DFT results

compound; space group; case; method; remark; result
α-As2Te3; C2/m; Ta on As's site, on the 4i site with 6 Te neighbours at a mean 2.87 Å; DFT-HSE06; this charge state isn't settled; "distance from the Ta atom to its nearest neighbour, As (charge -3) 2.57 Å; displacement of the Ta atom from the lattice site (charge -3) 0.70 Å"
amorphous ternary oxide containing gallium and zinc in a mole ratio of 1 to 1; -; "O atom (neighbours Ga at 1.88 Å (which has 4 O), Ga at 1.91 Å (4 O), Ga at 1.92 Å (4 O); 2.91 Å from the defect) at an O vacancy (charge +1; the missing O was bonded to 1 Ga and 2 Zn; nearest metals Ga at 1.6 Å, Zn at 1.6 Å, Zn at 2.5 Å, Ga at 3.3 Å and Ga at 3.3 Å)"; DFT-r2SCAN; "not checked against measurements; a learned potential made the glass; this form is never the stable one in HSE06"; "isotropic ¹⁷O hyperfine coupling -92.0 MHz; principal ¹⁷O hyperfine value (smallest in size) -79.0 MHz; principal ¹⁷O hyperfine value (middle in size) -79.0 MHz; principal ¹⁷O hyperfine value (largest in size) -117 MHz"
the Σ11 (441)/(-2-25)[1-10] asymmetric tilt grain boundary in bcc W; -; -; DFT-PBEsol; not checked against measurements; work of separation 5.07 J/m²
gaseous Zn(NHtBu); -; name: (tert-butylamido)zinc; ωB97M-V//ωB97X-D3(BJ); -; "Zn 4s share of the orbital emptied by vertical ionization 62 %; N 2p share of the orbital emptied by vertical ionization 18 %; share of the orbital emptied by vertical ionization that lies outside the free atoms' occupied shells 12 %; root-mean-square radius of the orbital emptied by vertical ionization 1.9 Å"
gas-phase reaction ReO3Et → ReO3H + C2H4; -; -; ωB97M(2)//PBE0-D3(BJ); not checked against measurements; reaction enthalpy at 298 K 140.9 kJ/mol
amorphous Ga2O3 (a-Ga2O3); -; "Ga atom (neighbours O at 1.82, 1.89, 1.95, 2.04 and 2.04 Å; nearest metal Ga at 3.11 Å; 2.0 Å from the defect) at an O vacancy (charge +2; the missing O was bonded to 3 Ga; nearest metals Ga at 1.7 Å, Ga at 2.0 Å, Ga at 2.0 Å, Ga at 3.0 Å and Ga at 3.5 Å)"; DFT-r2SCAN; "not checked against measurements; a learned potential made the glass; includes a lasting rearrangement of the glass; without the cell's charged background, about 0.2 eV higher per unit of positive charge; with the core hole its sign may differ"; "initial-state Ga 1s binding-energy shift (relative to its element's mean in the defect-free film) 0.23 eV; initial-state Ga 1s binding-energy shift (relative to the same atom without the defect) 0.32 eV"
ordered Hf0.5Zr0.5O2; Pc, #7; point defect Pt_i, an ordered alloy, in the lowest form on its migration path; DFT-PBEsol; "a rival form or path lies close; not checked against measurements"; relaxation volume (charge 0) 21.5 Å³
wurtzite AlN with La on 8.33% of the cation sites; -; (0001) film at -3% biaxial strain, one quasi-random Al44La4N48 cell; DFT-r2SCAN; the same calculation in r2SCAN+rVV10 missed its lab check; "optical permittivity perpendicular to c 4.62; optical permittivity along c 4.86"
freestanding HfO2 membrane with (001) faces and 6 cation layers, derived from the monoclinic P21/c polymorph; -; with 1 H2O taken up on each face per 26 Å² cell; HSE06 on r2SCAN+rVV10 geometries; "this method missed its lab check; sensitive to the arrangement of H; the k-mesh can miss a band edge"; ionisation energy (from the bulk band edge, mean of both faces) 7.84 eV
gaseous IrMeF2; -; name: difluoro(methyl)iridium; ωB97X-D3(BJ); -; "Hirshfeld charge on the Ir atom 0.40 e; Hirshfeld charge on the methyl ligand 0.03 e; Hirshfeld charge on each F atom -0.21 e; Hirshfeld spin population on the Ir atom 1.59; Hirshfeld spin population on the methyl ligand 0.01; Hirshfeld spin population on each F atom 0.20"
ZrF4 (β polymorph), (-111) surface; -; ligand transfer F* + SiHCl(CH3)2 → Cl* + SiHF(CH3)2, which hands Cl to a top Zr atom (originally bonded to 6 F), 1.80 nm² cell; r2SCAN+rVV10; -; "Bader charge of the reacting Zr atom at the transition state 2.86 e; Bader charge of the reacting F atom at the transition state -0.80 e; Bader charge of the reacting Si atom at the transition state 2.91 e; Bader charge of the reacting Cl atom at the transition state -0.67 e"
gas-phase dissociation GeH2(NH3)⁺ → GeH2⁺ (as loosely held pieces) + NH3; -; -; ωB97M-V//ωB97X-D3(BJ); not checked against measurements; dissociation energy at 0 K 2.27 eV
short-circuited TiN(111)/Hf0.5Zr0.5O2(001)/TiN(111) capacitor with a polar Pca2_1 film and Ti-terminated electrodes; -; 8 cation planes thick, ordered alloy, rock-salt TiN strained to fit the film, abrupt single-domain model, polarization counted from cubic fluorite, with 1 O added for each outermost cation at its top interface, polarized toward the top interface; TASK on r2SCAN+rVV10 geometries; "not checked against measurements; a band edge is near the Fermi level in r2SCAN+rVV10, so carriers may spill into the film"; out-of-plane electric field in the film (negative if it opposes the polarization) -4.2 MV/cm
an O vacancy near the interface of amorphous Al2O3 on amorphous InGa3Zn2O8; -; 5.2 Å into the amorphous Al2O3 from interface 1; HISS; "one site in one model; shallow levels aren't counted; a lower structure may be missing"; stable charge across the gap of amorphous InGa3Zn2O8 2 e
thermal ALD of Ru on Ru(10-15) using RuO4 and H2; -; doses: 10 Pa for 2 s then 100 Pa for 10 s, with 5 s purges; a mean-field microkinetic model on RPBE//rev-vdW-DF2 (worse than guessing on published processes); "this model missed its lab check; every site acts as a step edge in the model; near this end, etching may be this functional's error"; highest temperature of the ALD window (scanned from 50 to 400 °C) 275 °C
slab model of the orthorhombic Pca21 ZrO2 (011) surface (free-standing, 12 cation layers); -; polar axis c, with 3 H2O taken up on each face and 1 × (H⁺ taken off on the positive face and H⁺ added on the negative face) per 38 Å² cell; r2SCAN+rVV10; not checked against measurements; "mean bond length of H2O bound to 1 cation (at the polarization's positive face) 2.20 Å; mean Bader charge of H2O bound to 1 cation (at the polarization's positive face) 0.00 e"